Simulation summary

We ran G0W0@ωB97X-D3(BJ)//ωB97X-D3(BJ) on gaseous Rh(OH)2 (name: dihydroxorhodium) (remark: not checked against measurements) and found that its negative of the energy of occupied level 1 relative to vacuum, counted from the highest, degenerate levels grouped is 9.4 eV, its negative of the energy of occupied level 2 relative to vacuum, counted from the highest, degenerate levels grouped is 9.5 eV, its negative of the energy of occupied level 3 relative to vacuum, counted from the highest, degenerate levels grouped is 10.1 eV, its negative of the energy of occupied level 4 relative to vacuum, counted from the highest, degenerate levels grouped is 11.0 eV, its negative of the energy of occupied level 5 relative to vacuum, counted from the highest, degenerate levels grouped is 11.0 eV and its negative of the energy of occupied level 6 relative to vacuum, counted from the highest, degenerate levels grouped is 11.5 eV. We ran r2SCAN on a Ga atom (bonded to 5 O; 3.19 Å from the defect) at an O vacancy holding one H (charge +1; as H on metal; the missing O was bonded to 3 Ga; nearest metals Ga at 1.9 Å, Ga at 2.1 Å, Ga at 2.1 Å, Ga at 3.0 Å and Ga at 3.2 Å) in amorphous Ga2O3 (remark: not checked against measurements; a learned potential made the glass; without the cell's charged background, about 0.2 eV higher per unit of positive charge; with the core hole its sign may differ) and found that its Ga 1s binding energy shift without final-state effects, relative to the Ga average in the defect-free film is -0.21 eV and its defect-induced initial-state shift in the Ga 1s binding energy of the same atom is 0.07 eV. When a C atom (in C6H6N; bonded to H and 2 C, and to Si of the surface) of reacted aniline (split into C6H6N (on Si) and H (on N)) on beta-Si3N4 (10-10) (clean surface) (surface concentration Γ = 0.76 nm⁻²) is calculated with PBEsol ΔSCF on r2SCAN+rVV10 geometries (remark: not checked against measurements; other products may be lower; less sure, as electrons probably drifted into a level that the hole pulls down), the core-level C 1s binding-energy shift (relative to C bonded to H and 2 C in gaseous aniline, C-C 1.39 to 1.40 Å) is 1.51 eV. When the recoil ejection of C from the surface of 4H-polytype SiC(0001) with a full layer of H, one on each top Si atom (0.98 nm² slab at 0 K, C launched at 19.71 eV along the outward normal from 2.10 Å below the top atom, 4 bonds to substrate Si, single run) is calculated with r2SCAN molecular dynamics, the backward pull on the C atom 3.08 fs into the trajectory is 5.66 eV/Å, the backward pull on the C atom 6.42 fs into the trajectory is 6.35 eV/Å, the backward pull on the C atom 9.5 fs into the trajectory is 7.90 eV/Å, the backward pull on the C atom 13.89 fs into the trajectory is 4.91 eV/Å, the backward pull on the C atom 18.87 fs into the trajectory is 4.65 eV/Å and the backward pull on the C atom 25.56 fs into the trajectory is 3.28 eV/Å. When interstitial O in GaAl3P4 (P-43m) (an ordered alloy) is calculated with DD-RSH-CAM (remark: a lower state may be missing; this method missed its lab check), the transition level ε(0/2-) measured from the VBM is 1.78 eV and the transition level ε(0/2-) measured down from the CBM is 0.68 eV. We ran DD-r2SCAN on the vacancy–Sn complex (V(In)–Sn(In)) in bixbyite indium sesquioxide (No. 206) (6-fold O-coordinated In site (mean distance 2.18 Å) and 6-fold O-coordinated In site (mean distance 2.19 Å), total magnetic moment 1 μB for q = +1 and 0 μB for q = 0) (remark: one charge is never the lowest (negative U); such values missed their lab check) and found that its Franck–Condon relaxation energy in charge state +1 after a vertical transition from charge state 0 is 1.50 eV, its Huang-Rhys parameter for charge state +1, from the relaxed geometry of charge state 0 is 43, its ħω_eff, charge state q = +1, along the +1/0 configuration coordinate is 32 meV, its Franck–Condon relaxation energy in charge state 0 after a vertical transition from charge state +1 is 1.54 eV, its Huang-Rhys parameter for charge state 0, from the relaxed geometry of charge state +1 is 46 and its ħω_eff, charge state q = 0, along the +1/0 configuration coordinate is 31 meV. We ran r2SCAN on a Zn atom (bonded to 4 O; 3.80 Å from the defect) at an O vacancy (charge +2; the missing O was bonded to 3 Ga; nearest metals Ga at 1.8 Å, Ga at 1.8 Å, Ga at 2.3 Å, Zn at 3.3 Å and Zn at 3.4 Å) in amorphous GaZnO_x (Ga/Zn = 1/1) (remark: such values missed their lab check; a learned potential made the glass; includes a lasting rearrangement of the glass) and found that its ⁶⁷Zn NQCC (C_Q) is 12.4 MHz and its asymmetry parameter η of the electric field gradient tensor is 0.71. We ran B3LYP-D4/C-PCM on the second transition state in the aqueous cleavage of the Si-H bond of SiH2(OH)-H by OH⁻ (3 further explicit waters, etchant at 1 mol/L, associative path; at this point: Si-H breaks) and found that its silicon–hydrogen separation along the bond to the leaving group is 2.305 angstrom and its abs(ν_imag) is 319 cm⁻¹. We ran ωB97M-V//ωB97X-D3(BJ) on the gas-phase dissociative ionization e⁻ + Sb(OH)(OiPr)2 → Sb(OH)(OiPr)⁺ + OiPr + 2 e⁻ (remark: not checked against measurements) and found that its thermodynamic threshold (T = 0 K) is 10.37 eV. When the gas-phase dissociation YCp2(SiH3) → YCp2 + SiH3 is calculated with r2SCAN-D4//ωB97X-D3(BJ) (remark: not checked against measurements), the BDE at 0 K is 2.64 eV. We ran RPBE on rescaled r2SCAN geometries on an extra B atom in amorphous Ti60Ni40 (in one cell, at the highest saddle of the easiest endless path, with nearby atoms Ni 1.88, Ni 1.93, Ti 2.17, Ti 2.23, Ti 2.25, Ti 2.41 Å away, without zero-point energy) (remark: not checked against measurements; the chain of hops may not join up in DFT; a learned potential made the glass) and found that its activation energy of permeation per atom, relative to α-rhombohedral B is 0.35 eV. We ran r2SCAN+rVV10 on the 8-formula-unit BaTiO3 perovskite supercell with 6 Pb substituted for Ba (single stress-free SQS cell, P4mm) (remark: not checked against measurements) and found that its average bond length at the Pb sites is 2.651 angstrom, its length of the shortest bond to any lead atom is 2.514 angstrom, its effective coordination number (ECoN) of Pb is 8.4, its maximum displacement of lead atoms from their ideal sites is 0.47 angstrom, its average bond length at the Ba sites is 2.814 angstrom and its length of the shortest bond to any barium atom is 2.756 angstrom.